Simulation summary

Ge3TeSe2 (space group P3m1)
functional: r2SCAN+rVV10
density: 5.75 g/cm³
energy above competing phases: 55 meV/atom
cohesive energy: 3.48 eV/atom

Ti<sub>2</sub>MnCo<sub>5</sub>B<sub>2</sub> (space group P4/mbm, #127)
functional: DFT-r2SCAN
density: 7.39 g/cm³
energy above competing phases: 33 meV/atom
cohesive energy: 5.29 eV/atom
states at Fermi level: 0.32 per eV per atom

ZrSnO<sub>4</sub> (space group P2/c, #13)
functional: DFT-r2SCAN
density: 6.20 g/cm³
energy above competing phases: 40 meV/atom
cohesive energy: 6.12 eV/atom

HfVMo (space group Imma), (121) surface
functional: DFT-r2SCAN
work function: 3.86 eV

Hf<sub>3</sub>SnO<sub>8</sub> (space group P2, #3)
functional: DFT-HSE06
calculated least direct gap: 5.63 eV

Ti<sub>4</sub>MoCo (space group Amm2, #38), (103) face
functional: DFT-r2SCAN
surface energy: 2.24 J/m2

Zr<sub>4</sub>C<sub>3</sub>N (space group R-3m, #166), (01-18) face
functional: DFT-r2SCAN
surface energy: 1.66 J/m2

LiSCN (space group Pnma)
functional: the RPA on formation and cohesion (on r2SCAN's orbitals)
cohesive energy by the RPA: 4.45 eV per atom
formation energy by the RPA: -0.44 eV per atom

BaS2 (space group C2/c)
functional: DFT-r2SCAN
bulk modulus: 38 GPa

CaAl<sub>2</sub>Se<sub>2</sub>S<sub>2</sub> (space group Ama2, #40)
functional: DFT-HSE06
calculated least direct gap: 4.23 eV
calculated band gap with spin-orbit coupling: 4.03 eV

La6TaO12 (space group R-3)
functional: DFT-r2SCAN
volume: 16.1 Å³/atom

BaP3 (space group P21/c)
functional: DFT-r2SCAN
bulk modulus: 42 GPa

NbV3O8 (space group P2/m)
functional: DFT-HSE06
volume: 10.4 Å³/atom

Cr3AlB4 (space group Pmmm)
functional: DFT-r2SCAN
remark: the magnetic order is undecided
magnetic moment: 0.00 μB/atom

YPtBi (space group F-43m)
functional: DFT-HSE06
calculated band gap: 0.00 eV

BaMoTeO<sub>5</sub>F<sub>2</sub> (space group P2<sub>1</sub>/c, #14)
functional: DFT-r2SCAN
formation energy: -2.43 eV/atom

cubic spinel Zn2GeO4 (space group Fd-3m), (100) surface
functional: DFT-r2SCAN
ionization potential: 7.61 eV

HfZrCN (space group R3m, #160), (10-14) face
functional: DFT-r2SCAN
surface energy: 1.67 J/m2

BaAs<sub>2</sub>P (space group C2/m, #12)
functional: r2SCAN+rVV10
magnetic moment: 0.00 μB/atom

Sr3Zr2O7 (space group I4/mmm)
functional: r2SCAN+rVV10
formation energy: -3.51 eV/atom

Ca<sub>3</sub>SbN (space group Pm-3m, #221), (110) face
functional: DFT-r2SCAN
ionization potential: 1.95 eV

LiPtBi (space group F-43m)
functional: MS2
magnetic moment: 0.00 μB/atom

La<sub>2</sub>Rh<sub>2</sub>Sn (space group C2/c, #15), (010) face
functional: DFT-r2SCAN
surface energy: 0.94 J/m2

Cd<sub>3</sub>Ga<sub>2</sub>Te<sub>6</sub> (space group C2, #5)
functional: DFT-r2SCAN
bulk modulus: 32 GPa